hcp Al (P6$_3$/mmc) / GGA-PBEsol / basal-plane resistivity due to electron-phonon scattering at 300 K 2.821 uOhm cm / phonon contribution to the c-axis resistivity at 300 K 2.433 uOhm cm / electron-phonon coupling constant λ 0.475 / electron mean free path at 300 K 18.49 nm [experiment: Al (Fm-3m): resistivity 2.8 μΩ cm (bulk); Al (fcc): resistivity 2.65 μΩ cm (293 K, printed as conductivity); Al (phase not stated): electron–phonon coupling constant 0.38 (by McMillan's formula, from Tc and Debye temperature, mu* = 0.1)]
TaAuAg (P4/nmm) / r2SCAN meta-GGA / basal-plane resistivity due to electron-phonon scattering at 300 K 8.267 uOhm cm / phonon contribution to the c-axis resistivity at 300 K 25.74 uOhm cm / electron-phonon coupling constant λ 0.317 / electron mean free path at 300 K 15.05 nm
ZrNbCN (P4/mmm) / GGA-PBEsol / basal-plane resistivity due to electron-phonon scattering at 300 K 17.52 uOhm cm / phonon contribution to the c-axis resistivity at 300 K 17.63 uOhm cm / electron-phonon coupling constant λ 0.772 / electron mean free path at 300 K 4.500 nm
CdZr$_2$N (R3m) / r2SCAN meta-GGA / basal-plane resistivity due to electron-phonon scattering at 300 K 27.06 uOhm cm / phonon contribution to the c-axis resistivity at 300 K 46.91 uOhm cm / electron-phonon coupling constant λ 0.387 / electron mean free path at 300 K 5.780 nm
RuCoNiAl$_3$ (P3m1) / r2SCAN meta-GGA / basal-plane resistivity due to electron-phonon scattering at 300 K 8.794 uOhm cm / phonon contribution to the c-axis resistivity at 300 K 7.994 uOhm cm / electron-phonon coupling constant λ 0.164 / electron mean free path at 300 K 27.67 nm
WMo$_2$ (P4/nmm) / GGA-PBEsol / basal-plane resistivity due to electron-phonon scattering at 300 K 5.773 uOhm cm / phonon contribution to the c-axis resistivity at 300 K 6.214 uOhm cm / electron-phonon coupling constant λ 0.377 / electron mean free path at 300 K 12.91 nm
Nb4AlC2As (P-6m2) / r2SCAN meta-GGA / basal-plane resistivity due to electron-phonon scattering at 300 K 19.47 uOhm cm / phonon contribution to the c-axis resistivity at 300 K 103.9 uOhm cm / electron-phonon coupling constant λ 0.459 / electron mean free path at 300 K 6.303 nm
BaLu$_2$As$_2$ (I4/mmm), on the lattice of BaSc2As2 / r2SCAN meta-GGA / basal-plane resistivity due to electron-phonon scattering at 300 K 71.85 uOhm cm / phonon contribution to the c-axis resistivity at 300 K 66.48 uOhm cm / electron-phonon coupling constant λ 0.556 / electron mean free path at 300 K 2.834 nm
Zr$_5$CN$_4$ (P-6m2) / r2SCAN meta-GGA / basal-plane resistivity due to electron-phonon scattering at 300 K 118.4 uOhm cm / phonon contribution to the c-axis resistivity at 300 K 64.40 uOhm cm / electron-phonon coupling constant λ 1.073 / electron mean free path at 300 K 1.805 nm
CaMgPt$_2$Al (I-4m2) / r2SCAN meta-GGA / basal-plane resistivity due to electron-phonon scattering at 300 K 10.78 uOhm cm / phonon contribution to the c-axis resistivity at 300 K 7.788 uOhm cm / electron-phonon coupling constant λ 0.281 / electron mean free path at 300 K 14.49 nm
Hf2AuC (R3m), on the lattice of Nb2AuC / GGA-PBEsol / basal-plane resistivity due to electron-phonon scattering at 300 K 26.78 uOhm cm / phonon contribution to the c-axis resistivity at 300 K 94.70 uOhm cm / electron-phonon coupling constant λ 0.731 / electron mean free path at 300 K 2.803 nm
NbMo$_2$ (P4/mmm) / r2SCAN meta-GGA / basal-plane resistivity due to electron-phonon scattering at 300 K 4.694 uOhm cm / phonon contribution to the c-axis resistivity at 300 K 5.489 uOhm cm / electron-phonon coupling constant λ 0.273 / electron mean free path at 300 K 16.91 nm
HfCuGe (P-6m2), on the lattice of HfCuSn / GGA-PBEsol / basal-plane resistivity due to electron-phonon scattering at 300 K 127.0 uOhm cm / phonon contribution to the c-axis resistivity at 300 K 106.5 uOhm cm / electron-phonon coupling constant λ 0.551 / electron mean free path at 300 K 2.645 nm
TiTa$_2$N (P4/nmm) / r2SCAN meta-GGA / basal-plane resistivity due to electron-phonon scattering at 300 K 21.46 uOhm cm / phonon contribution to the c-axis resistivity at 300 K 70.37 uOhm cm / electron-phonon coupling constant λ 0.495 / electron mean free path at 300 K 4.749 nm
LaRhSn3 (I4mm) / r2SCAN meta-GGA / basal-plane resistivity due to electron-phonon scattering at 300 K 30.82 uOhm cm / phonon contribution to the c-axis resistivity at 300 K 26.97 uOhm cm / electron-phonon coupling constant λ 0.302 / electron mean free path at 300 K 8.975 nm
YAg$_2$In$_4$ (P4/mmm), on the lattice of ScAg2In4 / r2SCAN meta-GGA / basal-plane resistivity due to electron-phonon scattering at 300 K 16.37 uOhm cm / phonon contribution to the c-axis resistivity at 300 K 24.69 uOhm cm / electron-phonon coupling constant λ 0.423 / electron mean free path at 300 K 9.463 nm
Nb$_2$GaC (R3m) / GGA-PBEsol / basal-plane resistivity due to electron-phonon scattering at 300 K 12.96 uOhm cm / phonon contribution to the c-axis resistivity at 300 K 65.33 uOhm cm / electron-phonon coupling constant λ 0.341 / electron mean free path at 300 K 8.060 nm
ZrW$_2$AlC$_2$ (P6$_3$/mmc) / r2SCAN meta-GGA / basal-plane resistivity due to electron-phonon scattering at 300 K 73.04 uOhm cm / phonon contribution to the c-axis resistivity at 300 K 135.9 uOhm cm / electron-phonon coupling constant λ 0.955 / electron mean free path at 300 K 1.836 nm
Mg$_3$Ir$_2$Ag (P4/mmm) / r2SCAN meta-GGA / basal-plane resistivity due to electron-phonon scattering at 300 K 6.197 uOhm cm / phonon contribution to the c-axis resistivity at 300 K 6.357 uOhm cm / electron-phonon coupling constant λ 0.176 / electron mean free path at 300 K 23.02 nm
Hf$_4$Ga$_2$CN (P-3m1) / r2SCAN meta-GGA / basal-plane resistivity due to electron-phonon scattering at 300 K 26.50 uOhm cm / phonon contribution to the c-axis resistivity at 300 K 40.64 uOhm cm / electron-phonon coupling constant λ 0.540 / electron mean free path at 300 K 6.941 nm
AgYZn$_4$ (P6/mmm) / r2SCAN meta-GGA / basal-plane resistivity due to electron-phonon scattering at 300 K 17.03 uOhm cm / phonon contribution to the c-axis resistivity at 300 K 28.01 uOhm cm / electron-phonon coupling constant λ 0.603 / electron mean free path at 300 K 6.071 nm
BaAgGaSn$_2$ (I4mm) / r2SCAN meta-GGA / basal-plane resistivity due to electron-phonon scattering at 300 K 17.83 uOhm cm / phonon contribution to the c-axis resistivity at 300 K 54.12 uOhm cm / electron-phonon coupling constant λ 0.520 / electron mean free path at 300 K 7.683 nm
Lu$_2$AuCuGe$_2$ (P3m1) / GGA-PBEsol (remark: doubtful) / basal-plane resistivity due to electron-phonon scattering at 300 K 30.03 uOhm cm / phonon contribution to the c-axis resistivity at 300 K 89.71 uOhm cm / electron-phonon coupling constant λ 0.118 / electron mean free path at 300 K 19.66 nm
CuSn$_2$ (R-3m), on the lattice of AuSn2 / GGA-PBEsol / basal-plane resistivity due to electron-phonon scattering at 300 K 13.71 uOhm cm / phonon contribution to the c-axis resistivity at 300 K 18.30 uOhm cm / electron-phonon coupling constant λ 0.844 / electron mean free path at 300 K 6.127 nm